Simulation summary

[DD-PBE0 on HSE06 geometries] monoclinic hafnium(IV) oxide, hafnium-site niobium adjacent to hafnium-site lutetium, charge +1, spin 1/2, about C1 symmetry, nucleus: O with 3 Hf at 2.06 to 2.16 Å, 2.65 Å from the atom with the most spin: isotropic ¹⁷O hyperfine constant A_iso = -11.8 MHz, axial component of the ¹⁷O hyperfine tensor, (A∥ − A_iso)/2 = -13.2 MHz, Voronoi spin population of the atom = 0.077 electrons
[HISS] zinc blende ZnS, zinc-site silver, net spin 1 μB at charge 0 and 0 μB at charge -1 (remark: such barriers missed their lab check, and real ones can be far lower): Marcus barrier for valence-band hole capture by the -1 charge state = 0.15 eV